Calculated properties

We ran PBE0-D3(BJ)//ωB97X-D3(BJ) on WF6 + HN(CH3)2 → W(N(CH3)2)F5 + HF (protonolysis, gas phase) (remark: the same calculation in ωB97M-V missed its lab check on activation energies) and found that its activation enthalpy at 298 K (from separated reactants, singlet path) is 80.1 kJ/mol.
We ran PBE0-D3(BJ) on the gas-phase reaction TaI5 + SiH4 → TaHI4 + SiH3I (remark: not checked against measurements) and found that its activation enthalpy at 298 K (one step, from separated reactants) is 52.3 kJ/mol and its activation entropy at 298 K and 1 bar (one step, from separated reactants) is -140 J/(mol K).
When the gas-phase ligand exchange Ru(C2H5)Cp(CO)2 + SiH2Cl2 → RuCpCl(CO)2 + SiH2ClCH2CH3 is calculated with r2SCAN-D4//ωB97X-D3(BJ) (remark: not checked against measurements; part of the path wasn't followed, so the barrier may be higher), the activation enthalpy at 298 K (from separated reactants, singlet path) is 132.2 kJ/mol.
When the gas-phase reaction V(NtBu)(OtBu)3 → V(NtBu)(OH)(OtBu)2 + Me2C=CH2 is calculated with ωB97M(2)//PBE0-D3(BJ) (remark: not checked against measurements), the activation enthalpy at 298 K (one step) is 224.6 kJ/mol.
We ran PBE0-D3(BJ)//ωB97X-D3(BJ) on the gas-phase conversion of Pt(CH2CHCH2)2 to Pt(CH2CHCH2)(NH2NH) via protonolysis by N2H4 with release of CH3CHCH2 (remark: the same calculation in ωB97M-V missed its lab check on activation energies) and found that its activation enthalpy at 298 K (from separated reactants, singlet path) is 45.5 kJ/mol.
When the gas-phase reaction Pt(MeCp)Me3 + SiH4 → Pt(MeCp)HMe2 + SiH3Me is calculated with ωB97M(2)//PBE0-D3(BJ) (remark: not checked against measurements; oxidative addition wasn't searched), the activation enthalpy at 298 K (one step, from separated reactants) is 181.9 kJ/mol.
When the gas-phase silylation reaction AlH(CH3)2 + Si2H6 → AlH(SiH3)(CH3) + SiH3CH3 is calculated with r2SCAN-D4//ωB97X-D3(BJ) (remark: not checked against measurements), the activation enthalpy at 298 K (from separated reactants, singlet path) is 109.3 kJ/mol.
We ran CCSD(T)//PBE0-D3(BJ) on the gas-phase reaction Ga(OtBu) → Ga(OH) + Me2C=CH2 (remark: not checked against measurements) and found that its activation enthalpy at 298 K (one step) is 260.8 kJ/mol.
When the gas-phase reaction MoF6 + cyclo[CH2SiH2CH2SiH2] → Mo(CH2SiH2CH2SiH2F)F5 (second reactant: a molecular model of a carbosilane ring of two Si; surface modeled: a low-k organosilicate) is calculated with ωB97M-V//ωB97X-D3(BJ) (remark: not checked against measurements), the activation enthalpy at 298 K (from separated reactants, singlet path) is 121.8 kJ/mol.
When the abstraction reaction InCl3 + CH3 → InCl2 + CH3Cl in the gas phase is calculated with PBE0-D3(BJ)//ωB97X-D3(BJ) (remark: the same calculation in ωB97M-V missed its lab check on activation energies), the activation enthalpy at 298 K (from separated reactants, doublet path) is 37.0 kJ/mol.
We ran PW6B95-D3(BJ)//ωB97X-D3(BJ) on the gas-phase ligand exchange MoOCl3 + SiH(CH3)3 → MoH(O)Cl2 + SiCl(CH3)3 (remark: not checked against measurements) and found that its activation enthalpy at 298 K (from separated reactants, doublet path) is 16.7 kJ/mol.
When the gas-phase reaction Al(N(CH3)2)2F → AlH(N(CH3)2)F + CH3NCH2 is calculated with optB88-vdW//PBE0-D3(BJ) (remark: the same calculation in ωB97M-V missed its lab check on main-group barriers), the activation enthalpy at 298 K (one step) is 152.4 kJ/mol.
We ran PBE0-D3(BJ) on the gas-phase reaction Hf(OiPr)4 → HfH(OiPr)3 + Me2CO (remark: not checked against measurements; the saddle lies below the separated products) and found that its activation enthalpy at 298 K (one step) is 184.0 kJ/mol and its activation entropy at 298 K and 1 bar (one step) is -19 J/(mol K).
We ran PBE0-D3(BJ) on the gas-phase reaction Si(OMe)4 + NH3 → Si(NH2)(OMe)3 + MeOH (remark: not checked against measurements; the barrier from the reactants' complex may be much higher) and found that its activation enthalpy at 298 K (one step, from separated reactants) is 105.9 kJ/mol and its activation entropy at 298 K and 1 bar (one step, from separated reactants) is -166 J/(mol K).
We ran ωB97M-V//PBE0-D3(BJ) on the gas-phase reaction SiH3(hmds) → SiH2 + SiMe3(NHSiMe3) (hmds: bis(trimethylsilyl)amido) (remark: not checked against measurements) and found that its activation enthalpy at 298 K (one step) is 295.6 kJ/mol, its Gibbs energy of activation at 298 K and 1 bar (one step) is 295 kJ/mol, its Gibbs energy of activation at 500 K and 1 bar (one step) is 295 kJ/mol and its Gibbs energy of activation at 700 K and 1 bar (one step) is 294 kJ/mol.
When the gas-phase ligand-exchange reaction SiH2Cl2 + AlI3 → SiHCl2I + AlHI2 is calculated with PBE0-D3(BJ)//ωB97X-D3(BJ) (remark: not checked against measurements; the saddle lies below the separated products), the activation enthalpy at 298 K (from separated reactants, singlet path) is 58.4 kJ/mol.
When the gas-phase reaction Al(N(CH3)2)2(CH3O) → AlH(N(CH3)2)(CH3O) + CH3NCH2 is calculated with rev-vdW-DF2//PBE0-D3(BJ) (remark: the same calculation in ωB97M-V missed its lab check on main-group barriers), the activation enthalpy at 298 K (one step) is 153.8 kJ/mol.
When the gas-phase reaction Al(Me-amd)(CH3)2 → Al(CH3NC(CH2)NCH3)(CH3) + CH4 (Me-amd: N,N'-dimethylacetamidinate) is calculated with PBE0-D3(BJ) (remark: the same calculation in ωB97M-V missed its lab check on main-group barriers), the activation enthalpy at 298 K (one step) is 239.6 kJ/mol and the activation entropy at 298 K and 1 bar (one step) is -44 J/(mol K).
We ran PW6B95-D3(BJ)//ωB97X-D3(BJ) on the abstraction reaction MoOF4 + CH3 → MoOF3 + CH3F in the gas phase (remark: the same calculation in ωB97M-V missed its lab check on activation energies) and found that its activation enthalpy at 298 K (from separated reactants, doublet path) is 17.1 kJ/mol.
We ran PBE0-D3(BJ) on the gas-phase reaction TaF4(NEt2) → TaF4(NHEt) + C2H4 (remark: not checked against measurements) and found that its activation enthalpy at 298 K (one step) is 284.9 kJ/mol and its activation entropy at 298 K and 1 bar (one step) is 11 J/(mol K).
We ran CCSD(T)//PBE0-D3(BJ) on the gas-phase reaction BH2(OEt) → BH2(OH) + C2H4 (remark: not checked against measurements) and found that its activation enthalpy at 298 K (one step) is 270.8 kJ/mol.
When the formation of PtH(CH3O)Cl2(CO) from PtCl2(CO) and CH3OH by gas-phase oxidative addition is calculated with PW6B95-D3(BJ)//ωB97X-D3(BJ) (remark: the same calculation in ωB97M-V missed its lab check on activation energies), the activation enthalpy at 298 K (from separated reactants, singlet path) is 73.8 kJ/mol.
When the gas-phase reaction IrCp(chd) + NH3 → Ir(NH2)(chd) + CpH (chd: 1,3-cyclohexadiene) is calculated with PBE0-D3(BJ) (remark: not checked against measurements; the saddle lies below the separated products; the barrier from the reactants' complex may be much higher), the activation enthalpy at 298 K (one step, from separated reactants) is 148.4 kJ/mol and the activation entropy at 298 K and 1 bar (one step, from separated reactants) is -151 J/(mol K).
We ran ωB97M-V//ωB97X-D3(BJ) on the gas-phase protolysis Ga(CH3)3 + H2O2 → Ga(CH3)2(OOH) + CH4 (remark: this method missed its lab check on activation energies) and found that its activation enthalpy at 298 K (from separated reactants, singlet path) is 32.4 kJ/mol.